- Si2Cl6* → SiCl2SiCl3* + Cl* step on Si-terminated NiSi2(111) at a CH2CHCH2 precoverage of 5.2 nm⁻², in-plane cell area 1.15 nm²: harmonic transition-state theory on r2SCAN+rVV10//rev-vdW-DF2 (remark: the same calculation in rev-vdW-DF2 missed its lab check on clean surfaces' barriers; the surface itself rearranges; the layer has a lower arrangement that the search missed; the search may have missed a lower arrangement of the layer; the barrier may be too low, as DFT didn't follow the whole path; may be too fast, as any rise to the separated fragments isn't counted) log10(k_1/s⁻¹), forward step, T = 200 °C -12.7, log10(k_1/s⁻¹), forward step, T = 300 °C -8.3, log10(k_1/s⁻¹), forward step, T = 400 °C -5.1
- a free-standing (111) film of 6 cation layers cut from polar orthorhombic (Pca21) Hf0.5Zr0.5O2, polar axis c, Hf and Zr in alternate planes, with 1 × (OH⁻ added on the positive face and H⁺ added on the negative face), doped with 1 Sr for Hf and 1 O vacancy per 45 Å² cell, dopants in the outermost cation layer at the polarization's negative face: r2SCAN on r2SCAN+rVV10 geometries (remark: not checked against measurements; includes a lasting rearrangement of the host; sensitive to the arrangement of H) change in vacuum-level offset upon doping (positive-polarization face minus negative-polarization face) 0.82 eV
- isolated Co adatom on one Pd layer pseudomorphic with Cu(111): r2SCAN+rVV10 (remark: a lower site may have been missed; the adatom is metastable, as it's lower once it enters or rearranges the surface; the adatom is partly embedded, or the surface buckles under it; the added element's arrangement is assumed) adatom–Pd bond length (shortest) at the most stable site 2.46 angstrom, height h at the preferred adsorption site, above the top atom of the clean surface 2.17 angstrom, Bader charge q in the most favorable site 0.48 e, adatom local spin magnetic moment, magnitude, by Hirshfeld analysis at the energetically most favourable site 2.54 Bohr magnetons
- a 6-atom Mg cluster on monolayer h-BN, unreacted with the surface: RPA@PBEsol//r2SCAN+rVV10 (remark: a larger cell may hold a lower, longer shape; not checked against measurements; its convergence wasn't tested) relative energy of the upright or heaped isomer with respect to the flat-lying isomer -0.34 eV
- trigonal Te (space group P3121), interstitial Mn, in the growth that favours it most, with chemical potentials relative to the elements of -1.34 eV for Mn: r2SCAN+rVV10 with HSE06 band edges (remark: an unsure finite-size correction; a lower state may be missing; not checked against measurements) formation energy at the VBM for charge state +2 0.84 eV, formation energy at the VBM for charge state +1 1.22 eV, defect formation energy at mid-gap 1.45 eV
- cubic rocksalt (B1) ZnO doped with tin on 4.17% of the cation sites, charge-balanced by vacancies on 4.17% of the cation sites, no applied stress, one SQS realization with cell contents Zn44Sn2O48: r2SCAN+rVV10 average AIM (Bader) charge of Zn 1.34 e, average AIM (Bader) charge of Sn 2.52 e, average AIM (Bader) charge of O -1.33 e
- gas-phase reaction MoO(OH)Cl3 + H2O → MoO(OH)2Cl2 + HCl: CCSD(T)//ωB97X-D3(BJ) (remark: the same calculation in ωB97M-V missed its lab check on transition metals' reaction enthalpies) enthalpy of reaction at 298 K -5.0 kJ/mol
- polar o-phase (Pca21) Hf0.5Zr0.5O2 (111) film with 6 layers of metal ions and vacuum on both sides, polar axis c, Hf and Zr in alternate planes, with 1 × (OH⁻ added on the positive face and H⁺ added on the negative face), doped with 1 Si for Hf per 45 Å² cell, dopants in the outermost cation layer at the polarization's negative face: r2SCAN+rVV10 (remark: this method missed its lab check; includes a lasting rearrangement of the host) segregation energy relative to the film center (negative = favorable) -1.466 eV per Si
- transition state of the gas-phase protolysis TaCp(CO)4 + HI → TaI(CO)4 + CpH, singlet PES: ωB97X-D3(BJ) unsigned imaginary frequency ν_i 40 1/cm, additional inter-reactant Ta–H bond distance 2.17 angstrom, MBO(Ta–H) for the additional bond between reactants 1 and 2 0.17, net charge of the first reactant fragment from Hirshfeld population analysis 0.52 e
- wurtzite GaN (space group P63mc), Al on Ga's site next to Zn on Ga's site, net spin 1 μB at charge 0 and 0 μB at charge -1: HISS (remark: from an extrapolated curve; such barriers missed their lab check, and real ones can be far lower) Marcus-theory energy barrier to electron capture, initial charge 0 1.98 eV, classical hole capture barrier at charge -1 from the configuration coordinate diagram 0.00 eV, Marcus activation energy for hole capture by the defect in charge state -1 0.01 eV
- a-InGaZnO (In:Ga:Zn = 2:1:3), O atom (bonded to 2 In, 1 Ga and 1 Zn at 1.89 to 2.30 Å), defect-free, melt-quenched sample 6: r2SCAN (remark: such values missed their lab check; a learned potential made the glass) ¹⁷O quadrupolar coupling constant C_Q -1.99 MHz, quadrupolar asymmetry parameter η_Q 0.71
- adsorbed Co monomer on compressively strained Ir(111) (1.5%, biaxial): r2SCAN+rVV10 adatom–Ir bond length (shortest) at the most stable site 2.45 angstrom, height h at the preferred adsorption site, above the top atom of the clean surface 1.90 angstrom, Bader charge q in the most favorable site 0.50 e, adatom local spin magnetic moment, magnitude, by Hirshfeld analysis at the energetically most favourable site 2.22 Bohr magnetons, E_hcp − E_fcc -0.014 eV
- a-InGaZnO (In:Ga:Zn = 1:3:2), O atom (bonded to 1 Ga and 3 Zn; 2.83 Å from the defect) at an O vacancy holding one H (charge -1; as H on metal; the missing O was bonded to 2 Ga and 2 Zn; nearest metals Ga at 1.8 Å, Zn at 2.2 Å, Ga at 2.4 Å, Zn at 3.3 Å and Ga at 3.6 Å): r2SCAN (remark: not checked against measurements; a learned potential made the glass; metals trap two of the electrons, and in HSE06 such forms are almost never as stable as charge +1; without the cell's charged background, about 0.2 eV higher per unit of positive charge; with the core hole its sign may differ) initial-state O 1s core-level shift (CLS) from the mean O binding energy in the defect-free film 0.20 eV, initial-state chemical shift of the O 1s XPS binding energy from the same atom's defect-free value -0.09 eV
- amorphous In2O3, O atom (bonded to 5 In; 2.58 Å from the defect) at an O vacancy holding two H (charge 0; as two H on metals; the missing O was bonded to 3 In; nearest metals In at 2.2 Å, In at 2.3 Å, In at 2.4 Å, In at 3.2 Å and In at 3.2 Å): r2SCAN (remark: not checked against measurements; a learned potential made the glass; with the core hole its sign may differ) initial-state O 1s core-level shift (CLS) from the mean O binding energy in the defect-free film 0.18 eV, initial-state chemical shift of the O 1s XPS binding energy from the same atom's defect-free value 0.26 eV
- diamond cubic Si (space group Fd-3m), Zn on Si's site next to interstitial C, net spin 1 μB at charge -1 and 0 μB at charge -2, in a metastable form at charge -1: HSE06 (remark: the same atoms are lower as another defect; such barriers missed their lab check, and real ones can be far lower) classical barrier for electron capture at charge state -1 (configuration-coordinate diagram) 0.00 eV, Marcus-theory energy barrier to electron capture, initial charge -1 0.00 eV, Marcus activation energy for hole capture by the defect in charge state -2 2.03 eV
- TiCl4* + H* ⟶ TiCl3* + HCl* over the Si-terminated C54-phase TiSi2(111) slab precovered with 17.6 H atoms per nm², in-plane cell area 1.36 nm²: RPBE//rev-vdW-DF2 (remark: the surface itself rearranges; the layer has a lower arrangement that the search missed; the barrier may be too high, as the path starts above the reactants' lowest state; the layer rearranges into a higher form than its reference, and a lower one may exist; the search may have missed a lower arrangement of the layer; may include a further rebuilding of the surface) activation barrier with respect to the separately adsorbed reactants 2.09 eV
- MgO (space group Fm-3m, #225), B_Mg–Sc_Mg, charge -1, spin 1/2, about Cs symmetry, nucleus: Sc with 6 O at 2.05 to 2.41 Å and 1 B at 2.38 Å, part of the defect, 2.38 Å from the atom with the most spin: HSE06 (remark: transition-metal guests' couplings missed their lab check) smallest-magnitude principal value of the ⁴⁵Sc hyperfine tensor 8.87 MHz, intermediate-magnitude principal value of the ⁴⁵Sc hyperfine tensor -11.5 MHz, largest-magnitude principal value of the ⁴⁵Sc hyperfine tensor -23.9 MHz, core contribution to the ⁴⁵Sc Fermi contact term -22.6 MHz
- substitutional chlorine impurity (Cl_O) in an amorphous oxide of Ga and Zn in the atomic ratio 5:1: DD-PBE0 (remark: a learned potential made the glass; not checked against measurements) standard deviation over sites of the Fermi level, counted upwards from the conduction band minimum, at which the ion takes two electrons and parts into a neutral O vacancy and a distant ion (charge +1) 0.33 eV
- InGaZnO4 (space group P2/m, #10), Sn_Ga–V_In, ordered cation arrangement, at the In site with 6 O nearest neighbours, mean distance 2.19 Å, net magnetization 2 μB in charge state +2 and 1 μB in charge state +1: r2SCAN (remark: the same atoms are lower as another defect; one charge would lose its carrier to a band; from an extrapolated curve; such values missed their lab check) energy released on relaxing charge state +2 from the equilibrium geometry of charge state +1 to its own 0.54 eV, dimensionless Huang–Rhys coupling constant S for the defect relaxing in charge state +2 from its charge +1 geometry 16
- a-Si:H supercell of composition H12Si108 (hydrogen atomic fraction 10%), one Xe atom, at one cell's bottleneck, in a ring of 16 Si atoms, centred 1.33 Å from the nearest atom of the undisturbed glass, closest contact Xe to H 2.43 Å, at the transition state: r2SCAN+rVV10 (remark: a learned potential made the glass) highest harmonic vibrational wavenumber of the guest in the rigid glass 140 1/cm, 2nd highest harmonic normal-mode frequency of the gas species with the glass network fixed 100 1/cm
- bare (10-10) surface of AlN, band of the antisymmetric deformation of CH3 bonded to Si (mixed with the antisymmetric deformation of CH3 bonded to Al and Si; 4 modes per cell) at the reacting site after the step SiMe3(NMe2) → SiMe3* + NMe2*, in-plane cell area of 0.9 nm²: r2SCAN+rVV10 (remark: not checked against measurements; the product may have lower forms) IR intensity per cell from the dynamic dipole normal to the surface 2.0 km/mol
- wurtzite-structure ZnO with 4.17% cation-site occupancy by yttrium and 2.08% charge-compensating metal-site vacancies, no applied stress, one SQS realization with cell contents Zn45Y2O48: r2SCAN+rVV10 average AIM (Bader) charge of Zn 1.29 e, average AIM (Bader) charge of Y 2.19 e, average AIM (Bader) charge of O -1.30 e
- third transition structure for aqueous oxidation of the Ga-P bond in Ga(OH)2(H2O)-PH2 (GaP cluster) by H2O2, no further explicit waters, etchant at 1 mol/L, multistep oxidation; at this point: P-O forms, Ga-P breaks, O-O breaks and H transfer: B3LYP-D4/C-PCM interatomic distance r(Ga-P) for the bond to the departing group 2.896 angstrom, imag. freq. (abs. value) 562 1/cm
- pristine Ru(0001) slab, band of the W-Cl stretch of Cl bonded to W (one mode per cell) at the reacting site after the step WCl5 → WCl4* + Cl*, in-plane cell area of 1.0 nm²: PBEsol (remark: other bonds also changed, which the equation doesn't show; the product may have lower forms) average interatomic distance in the bonds that stretch 2.311 angstrom